When atomic H adsorbed on amorphous SiO2 with 2.1 OSiMe3 and 2.1 OH per nm² (coverage 0.69 per nm², reacted: CH4 (with CH3 from the surface, unbound)) is calculated with ωB97M-V//r²SCAN+rVV10 (remark: not checked against measurements; one small patch, and a learned potential made the glass; the surface is metastable, as it has a lower form; other products may be lower), the adsorption energy of the reacted state relative to the gas-phase molecule (negative if exothermic) is -0.70 eV.
We ran HSE06-D3//r²SCAN+rVV10 on EtSH adsorbed on bare Si(100), with buckled dimers (p(2×2)) (coverage 0.85 per nm², reacted: split into C2H5S (on Si) and H (on Si), 1 S-H bond opened) (remark: the same calculation in r2SCAN+rVV10 missed its lab check; other products may be lower) and found that its adsorption energy of the reacted state relative to the gas-phase molecule (negative if exothermic) is -2.78 eV.